Calculated properties

When AgIrS2 (space group P-3m1) is calculated with vdW-DF-cx, the elastic modulus C13 is 90.92 GPa, the elastic modulus C33 is 120.8 GPa, the elastic modulus C44 is 2.48 GPa and the isotropic Poisson ratio (VRH) is 0.441.
When Al2PtTi (space group No. 123) is calculated with DFT-r2SCAN, the elastic modulus C13 is 134.3 GPa, the elastic modulus C33 is 184.4 GPa, the elastic modulus C44 is 115.7 GPa, the isotropic Poisson ratio (VRH) is 0.309, the longitudinal wave velocity of the polycrystalline aggregate is 5.453 km/s and the transverse elastic wave velocity in the polycrystal is 2.867 km/s.
When AuPbSeF (space group P4/nmm) is calculated with DFT-r2SCAN, the elastic modulus C13 is 56.85 GPa, the elastic modulus C33 is 78.82 GPa, the elastic modulus C44 is 22.79 GPa, the isotropic Poisson ratio (VRH) is 0.352, the longitudinal wave velocity of the polycrystalline aggregate is 3.132 km/s and the transverse elastic wave velocity in the polycrystal is 1.498 km/s.
When CN3VZr3 (space group No. 123) is calculated with DFT-PBEsol (remark: not the ground state), the elastic modulus C13 is 106.5 GPa, the elastic modulus C33 is 615.9 GPa, the elastic modulus C44 is 148.2 GPa, the maximum spin magnetic moment on a single atom is 0.934 μ_B, the isotropic Poisson ratio (VRH) is 0.228 and the longitudinal wave velocity of the polycrystalline aggregate is 8.376 km/s.
We ran DFT-PBEsol on CuNi2Sn (space group No. 123) and found that its elastic modulus C13 is 145.6 GPa, its elastic modulus C33 is 231.5 GPa, its elastic modulus C44 is 88.13 GPa, its isotropic Poisson ratio (VRH) is 0.326, its longitudinal wave velocity of the polycrystalline aggregate is 5.202 km/s and its transverse elastic wave velocity in the polycrystal is 2.642 km/s.
When BiGaNb2Rh2 (space group No. 122) is calculated with HSE12s, the elastic modulus C13 is 131.7 GPa, the elastic modulus C33 is 252.7 GPa, the elastic modulus C44 is 76.07 GPa, the isotropic Poisson ratio (VRH) is 0.322, the longitudinal wave velocity of the polycrystalline aggregate is 5.198 km/s and the transverse elastic wave velocity in the polycrystal is 2.662 km/s.
When GaRu2W (space group No. 123) is calculated with DFT-r2SCAN, the elastic modulus C13 is 237.1 GPa, the elastic modulus C33 is 350.2 GPa, the elastic modulus C44 is 153.6 GPa, the isotropic Poisson ratio (VRH) is 0.317, the longitudinal wave velocity of the polycrystalline aggregate is 5.647 km/s and the transverse elastic wave velocity in the polycrystal is 2.921 km/s.
We ran DFT (LDA) on BrIKRb (space group No. 123) and found that its elastic modulus C13 is 3.54 GPa, its elastic modulus C33 is 40.57 GPa, its elastic modulus C44 is 3.64 GPa, its isotropic Poisson ratio (VRH) is 0.296, its longitudinal wave velocity of the polycrystalline aggregate is 2.775 km/s and its transverse elastic wave velocity in the polycrystal is 1.494 km/s.